DFT results

According to MACE-MPA-0+D3(BJ) (machine-learned potential), CdHgO₆Zn₄ in P3m1, no. 156 has a formation energy of -1.26 eV atom⁻¹.